DFT results

Calculations on EuAuIn4 intermetallic [Cmcm, no. 63] with r²SCAN yield a B0 of 56 GPa.
With r²SCAN, we obtain for the strontium gadolinium oxide SrGd2O4 [Fd-3m, no. 227] a ratio of bulk modulus to shear modulus of 2.87, a longitudinal wave velocity of 5.06 km/s, a vt of 2.47 km/s, an average sound velocity of 2.77 km/s, a TD of 319 K and a κ_min of 0.83 W/m·K.
Calculations on CsMnP4O12 [P21] with r²SCAN+U yield a bandgap pressure coefficient αP of 0.4 meV/GPa, a calculated hydrostatic deformation potential of the gap (dE_g/dlnV) of -0.01 eV, a calculated derivative of the smallest direct gap with respect to ln V of 0.00 eV, a log-log slope of magnetic moment versus volume of 0.06 and a bulk modulus B of 34.4 GPa.
With r²SCAN, we obtain for Sc2MnGa3 intermetallic [Fmmm, no. 69] a net magnetization of 0.00 Bohr magnetons per atom.
Calculations on PtAuAl2 intermetallic [P4mm, no. 99] with r²SCAN yield a PDOS(EF) of platinum 5d orbitals per eV per atom of Pt of 0.16, a PDOS(EF) of gold 5d orbitals per eV per atom of Au of 0.047 and a PDOS(EF) of aluminum 3p orbitals per eV per atom of Al of 0.27.
Calculations on Ba2Sr2Zn [I4/mmm] with r²SCAN yield a B0 of 14 GPa.
With r²SCAN, we obtain for LaCo4B4 [P42/n] a B 2p orbital occupancy per atom of 2.6 and a centroid of the occupied B 2p PDOS (EF = 0) of -4.40 eV.
With r²SCAN, we obtain for the platinum tin phosphide Pt5SnP [P4/mmm, no. 123] a g(EF) of 0.33 per eV per atom.